Computed values

At the r²SCAN+rVV10 level, AsTe₃ (P321, No. 150) shows an enthalpy of formation of 0.13 eV/atom. At the DFT (r2SCAN) level, LiBaSb (P63/mmc) shows an enthalpy of formation of -1.15 eV/atom. At the DFT (r2SCAN) level, Ni₄In₂N (I4₁/amd, No. 141) shows an enthalpy of formation of -0.09 eV/atom. At the DFT (r2SCAN) level, K₂Pb₂Ti₂O₇ (P3̄, No. 147) shows an enthalpy of formation of -2.40 eV/atom. At the DFT (PBEsol) level, B-Ta₂O₅ shows an enthalpy of formation of -2.89 eV/atom. In experiments on Ta2O5 (phase not stated), the formation enthalpy is -2090 kJ/mol (298 K). According to r²SCAN+rVV10, NbBr₃ (Pmmn, No. 59) has an enthalpy of formation of -1.04 eV/atom. At the DFT (r2SCAN) level, Th₂ScC₂As (P6₃/mmc, No. 194) shows an enthalpy of formation of -0.72 eV/atom. At the r²SCAN+rVV10 level, CsRbSn₂I₄Br₂ (P2₁, No. 4) shows an enthalpy of formation of -1.13 eV/atom. At the r²SCAN+rVV10 level, Rb5Ce2GdS8 (C2/m) shows an enthalpy of formation of -1.88 eV/atom. At the r²SCAN+rVV10 level, Tl₂ThF₆ (P6̄2m, No. 189) shows an enthalpy of formation of -3.38 eV/atom. According to DFT (r2SCAN), Au₂Hf₃Zr₄N₆ (R3̄m, No. 166) has an enthalpy of formation of -1.60 eV/atom. According to r²SCAN+rVV10, (CO₂)(TeF₆) (P2/m, No. 10) has an enthalpy of formation of -1.99 eV/atom.